1. MgCu2In2S5 (Cm): CAM-B3LYP calculated E_gap 3.53 eV
2. triclinic C10H12P2O8S2 (P-1): r²SCAN+D3(BJ) calculated E_gap 3.38 eV